DFT results

crystal; case; functional; remark; result
amorphous In-Ga-Zn-O (In:Ga:Zn = 1:2:1); "Zn atom (neighbours O at 2.03, 2.10, 2.11 and 2.13 Å; H at 1.61 Å; nearest metal Zn at 3.09 Å; 1.61 Å from the defect) at an O vacancy holding one H (charge -1; as H on metal; the missing O was bonded to 2 Ga and 1 Zn; nearest metals Ga at 1.4 Å, Ga at 2.1 Å, Zn at 2.6 Å, Ga at 2.9 Å and Ga at 3.1 Å)"; HSE06 on r²SCAN geometries; "such values missed their lab check; a learned potential made the glass; it may ionize in a larger cell; metals trap two of the electrons, and in HSE06 such forms are almost never as stable as charge +1"; "⁶⁷Zn quadrupolar coupling constant C_Q -26.5 MHz; asymmetry parameter η of the electric field gradient tensor 0.69"
amorphous In-Ga-Zn-O (In:Ga:Zn = 5:1:6); "Zn atom (bonded to 4 O; 2.40 Å from the defect) at interstitial H (charge -1; as a hydroxyl; nearest metals Zn at 2.2 Å, Zn at 2.4 Å, In at 2.5 Å, Zn at 2.7 Å and In at 2.7 Å)"; LAK on r²SCAN geometries; "such values missed their lab check; a learned potential made the glass; it may ionize in a larger cell; metals trap two of the electrons, and in HSE06 such forms are almost never as stable as charge +1"; ⁶⁷Zn quadrupolar coupling constant C_Q -9.5 MHz
a-Ga-Zn-O (cation ratio Ga:Zn = 2:1); "Zn atom (bonded to 5 O; 3.06 Å from the defect) at an O vacancy (charge 0; the missing O was bonded to 2 Ga and 1 Zn; nearest metals Ga at 1.4 Å, Ga at 1.5 Å, Zn at 2.1 Å, Zn at 3.1 Å and Ga at 3.1 Å)"; r2SCAN meta-GGA; "such values missed their lab check; a learned potential made the glass"; "⁶⁷Zn quadrupolar coupling constant C_Q -8.2 MHz; asymmetry parameter η of the electric field gradient tensor 0.61"
amorphous In-Ga-Zn oxide (In:Ga:Zn = 3:1:1); "Zn atom (bonded to 4 O; 3.11 Å from the defect) at interstitial H (charge -1; as a hydroxyl; nearest metals Ga at 2.4 Å, In at 2.5 Å, In at 2.6 Å, Ga at 2.9 Å and In at 3.1 Å)"; HSE06 on r²SCAN geometries; "such values missed their lab check; a learned potential made the glass; it may ionize in a larger cell; metals trap two of the electrons, and in HSE06 such forms are almost never as stable as charge +1; includes a lasting rearrangement of the glass"; ⁶⁷Zn quadrupolar coupling constant C_Q 19.5 MHz
amorphous In-Zn oxide (In:Zn = 1:1); Zn atom (bonded to 4 O at 1.90 to 2.06 Å) (the 3rd highest in coupling of 3 such), defect-free, quenched sample 6; r2SCAN meta-GGA; "such values missed their lab check; a learned potential made the glass"; "⁶⁷Zn quadrupolar coupling constant C_Q 23.8 MHz; asymmetry parameter η of the electric field gradient tensor 0.73"
a-In-Zn-O (cation ratio In:Zn = 1:5); Zn atom (bonded to 4 O at 1.94 to 2.05 Å), defect-free, quenched sample 4; HSE06 on r²SCAN geometries; "such values missed their lab check; a learned potential made the glass"; ⁶⁷Zn quadrupolar coupling constant C_Q 15.7 MHz
a-Ga-Zn-O (cation ratio Ga:Zn = 5:1); "Zn atom (bonded to 6 O; to 5 O without the defect; 3.52 Å from the defect) at interstitial H (charge -1; as a hydroxyl; nearest metals Ga at 2.3 Å, Ga at 2.6 Å, Ga at 2.7 Å, Zn at 3.0 Å and Ga at 3.2 Å)"; LAK on r²SCAN geometries; "such values missed their lab check; a learned potential made the glass; metals trap two of the electrons; includes a lasting rearrangement of the glass"; ⁶⁷Zn quadrupolar coupling constant C_Q -32.6 MHz
a-Ga-Zn-O (cation ratio Ga:Zn = 1:5); "Zn atom (bonded to 4 O; 3.54 Å from the defect) at interstitial H (charge -1; as H on metal; nearest metals Zn at 1.6 Å, Zn at 1.8 Å, Zn at 3.1 Å, Zn at 3.2 Å and Ga at 3.3 Å)"; HSE06 on r²SCAN geometries; "such values missed their lab check; a learned potential made the glass; usually not the lowest form at this charge; the sign means little, as η is near 1"; ⁶⁷Zn quadrupolar coupling constant C_Q 18.2 MHz
amorphous In-Ga-Zn-O (In:Ga:Zn = 2:1:3); "Zn atom (bonded to 4 O; 3.74 Å from the defect) at interstitial H (charge +1; as a hydroxyl; nearest metals Zn at 2.2 Å, Zn at 2.4 Å, Zn at 2.4 Å, Zn at 2.5 Å and Zn at 3.2 Å)"; HSE06 on r²SCAN geometries; "such values missed their lab check; a learned potential made the glass; includes a lasting rearrangement of the glass"; ⁶⁷Zn quadrupolar coupling constant C_Q 17.4 MHz
amorphous In-Ga-Zn-O (In:Ga:Zn = 1:3:6); "Zn atom (bonded to 4 O; 2.50 Å from the defect) at interstitial H (charge +1; as a hydroxyl; nearest metals Zn at 2.4 Å, Zn at 2.4 Å, Zn at 2.5 Å, Ga at 2.6 Å and Zn at 2.6 Å)"; HSE06 on r²SCAN geometries; "such values missed their lab check; a learned potential made the glass"; ⁶⁷Zn quadrupolar coupling constant C_Q -30.6 MHz
amorphous In-Ga-Zn-O (In:Ga:Zn = 1:4:1); "Zn atom (bonded to 4 O; to 5 O without the defect; 2.07 Å from the defect) at an O vacancy holding two H (charge 0; as two H on metals; the missing O was bonded to 1 In, 1 Ga and 1 Zn; nearest metals Ga at 1.7 Å, Zn at 2.1 Å, In at 2.3 Å, Ga at 3.3 Å and Ga at 3.7 Å)"; r2SCAN meta-GGA; "such values missed their lab check; a learned potential made the glass; the sign means little, as η is near 1"; "⁶⁷Zn quadrupolar coupling constant C_Q -7.7 MHz; asymmetry parameter η of the electric field gradient tensor 0.99"
amorphous In-Zn oxide (In:Zn = 1:3); Zn atom (bonded to 4 O at 1.94 to 2.04 Å), defect-free, quenched sample 7; r2SCAN meta-GGA; "such values missed their lab check; a learned potential made the glass"; "⁶⁷Zn quadrupolar coupling constant C_Q 17.8 MHz; asymmetry parameter η of the electric field gradient tensor 0.54"
amorphous In-Ga-Zn oxide (In:Ga:Zn = 2:1:2); "Zn atom (with a share of the trapped electrons; neighbours O at 1.95, 2.00 and 2.24 Å; nearest metal In at 2.56 Å; 4.37 Å from the defect) at interstitial H (charge -1; as a hydroxyl; nearest metals Zn at 2.4 Å, Zn at 2.5 Å, In at 2.7 Å, In at 2.9 Å and In at 3.0 Å)"; r2SCAN meta-GGA; "such values missed their lab check; a learned potential made the glass; it may ionize in a larger cell; metals trap two of the electrons, and in HSE06 such forms are almost never as stable as charge +1; includes a lasting rearrangement of the glass"; "⁶⁷Zn quadrupolar coupling constant C_Q 21.2 MHz; asymmetry parameter η of the electric field gradient tensor 0.09"
amorphous In-Ga-Zn-O (In:Ga:Zn = 2:1:1); "Zn atom (bonded to 4 O; 3.49 Å from the defect) at interstitial H (charge -1; as H on metal; nearest metals In at 1.8 Å, In at 2.7 Å, Zn at 2.8 Å, Zn at 2.9 Å and Zn at 3.5 Å)"; r2SCAN meta-GGA; "such values missed their lab check; a learned potential made the glass; usually not the lowest form at this charge"; "⁶⁷Zn quadrupolar coupling constant C_Q 21.5 MHz; asymmetry parameter η of the electric field gradient tensor 0.89"
a-Ga-Zn-O (cation ratio Ga:Zn = 1:2); "Zn atom (bonded to 4 O; 2.46 Å from the defect) at interstitial H (charge +1; as a hydroxyl; nearest metals Zn at 2.3 Å, Zn at 2.5 Å, Ga at 2.6 Å, Zn at 2.8 Å and Zn at 2.9 Å)"; r2SCAN meta-GGA; "such values missed their lab check; a learned potential made the glass"; "⁶⁷Zn quadrupolar coupling constant C_Q 26.3 MHz; asymmetry parameter η of the electric field gradient tensor 0.78"
amorphous In-Ga-Zn-O (In:Ga:Zn = 1:1:2); "Zn atom (neighbours O at 1.94, 1.99 and 2.03 Å; H at 1.67 Å; nearest metal Zn at 2.69 Å; 1.67 Å from the defect) at an O vacancy with one H 2.1 Å away (charge -1; as H on metal; the missing O was bonded to 1 Ga and 3 Zn; the metals nearest to the vacant site are Ga at 1.5 Å, Zn at 1.7 Å, Zn at 1.8 Å, Zn at 2.0 Å and Zn at 3.3 Å)"; r2SCAN meta-GGA; "such values missed their lab check; a learned potential made the glass; it may ionize in a larger cell; metals trap two of the electrons, and in HSE06 such forms are almost never as stable as charge +1"; "⁶⁷Zn quadrupolar coupling constant C_Q 10.8 MHz; asymmetry parameter η of the electric field gradient tensor 0.81"
a-Ga-Zn-O (cation ratio Ga:Zn = 1:1); Zn atom (bonded to 4 O at 1.97 to 2.12 Å), defect-free, quenched sample 8; r2SCAN meta-GGA; "such values missed their lab check; a learned potential made the glass; the sign means little, as η is near 1"; "⁶⁷Zn quadrupolar coupling constant C_Q 19.2 MHz; asymmetry parameter η of the electric field gradient tensor 0.91"
amorphous In-Ga-Zn oxide (In:Ga:Zn = 4:1:1); "Zn atom (bonded to 4 O; 2.66 Å from the defect) at interstitial H (charge -1; as H on metal; nearest metals Ga at 1.6 Å, Zn at 1.8 Å, In at 2.5 Å, Zn at 2.7 Å and Ga at 3.1 Å)"; HSE06 on r²SCAN geometries; "such values missed their lab check; a learned potential made the glass; usually not the lowest form at this charge; includes a lasting rearrangement of the glass"; ⁶⁷Zn quadrupolar coupling constant C_Q -21.1 MHz
a-In-Zn-O (cation ratio In:Zn = 1:2); Zn atom (bonded to 5 O at 1.96 to 2.49 Å), defect-free, quenched sample 3; HSE06 on r²SCAN geometries; "such values missed their lab check; a learned potential made the glass"; ⁶⁷Zn quadrupolar coupling constant C_Q -11.8 MHz
amorphous In-Ga-Zn-O (In:Ga:Zn = 2:3:1); "Zn atom (bonded to 4 O; 3.71 Å from the defect) at an O vacancy (charge 0; the missing O was bonded to 1 In and 2 Ga; nearest metals Ga at 1.6 Å, In at 1.7 Å, Ga at 2.8 Å, Ga at 3.2 Å and Ga at 3.6 Å)"; HSE06 on r²SCAN geometries; "such values missed their lab check; a learned potential made the glass; includes a lasting rearrangement of the glass"; ⁶⁷Zn quadrupolar coupling constant C_Q 21.5 MHz
amorphous In-Ga-Zn-O (In:Ga:Zn = 4:2:3); "Zn atom (bonded to 4 O; 4.00 Å from the defect) at an O vacancy with one H 3.5 Å away (charge -1; as H on metal; the missing O was bonded to 3 In and 1 Zn; the metals nearest to the vacant site are In at 1.9 Å, In at 2.2 Å, In at 2.2 Å, In at 2.4 Å and Zn at 2.9 Å)"; HSE06 on r²SCAN geometries; "such values missed their lab check; a learned potential made the glass; it may ionize in a larger cell; metals trap two of the electrons, and in HSE06 such forms are almost never as stable as charge +1; the sign means little, as η is near 1"; ⁶⁷Zn quadrupolar coupling constant C_Q -18.7 MHz
amorphous In-Ga-Zn oxide (In:Ga:Zn = 10:1:1); "Zn atom (bonded to 5 O; to 4 O without the defect; 3.73 Å from the defect) at an O vacancy (charge +2; the missing O was bonded to 4 In; nearest metals In at 2.0 Å, In at 2.2 Å, In at 2.3 Å, In at 2.3 Å and Ga at 3.4 Å)"; HSE06 on r²SCAN geometries; "such values missed their lab check; a learned potential made the glass; the sign means little, as η is near 1"; ⁶⁷Zn quadrupolar coupling constant C_Q -16.7 MHz
amorphous In-Ga-Zn oxide (In:Ga:Zn = 1:1:4); Zn atom (bonded to 5 O at 1.98 to 2.34 Å), defect-free, quenched sample 5; HSE06 on r²SCAN geometries; "such values missed their lab check; a learned potential made the glass"; ⁶⁷Zn quadrupolar coupling constant C_Q 29.1 MHz